Computed values

Formula, Space group, Method, Energy width ΔE of the hyperbolic window [eV], Average imaginary part of the interband relative permittivity (800–2500 nm)
Al8YLa3, P3m1, r²SCAN, 0.00, 43
Ag5Y2, Ibam, r²SCAN, 0.00, 40
Ag2RhMg8, Immm, r²SCAN, 0.00, 42
La3Pd7Ag2, R-3m, r²SCAN, 0.00, 39
AlNi2Tm2, Immm, r²SCAN, 0.00, 36
In4PdIrBa2, Amm2, r²SCAN, 0.00, 34
GaSr2N, Pnma, r2SCAN+rVV10, 0.00, 19
IrNiO4, I4_1md, r2SCAN+U, 0.00, 27